SiH2I2* → SiH2I* + I* on the Si-terminated CoSi2(111) surface with 0.7 iPr-DAD/nm² preadsorbed (1.49 nm² cell, iPr-dad: 1,4-diisopropyl-1,4-diazabutadiene) was studied in RPBE//rev-vdW-DF2 (remark: DFT didn't follow the whole path), where its reverse activation barrier from the separately adsorbed products equals 1.95 eV and its TS energy vs. gas-phase reactant equals 1.07 eV.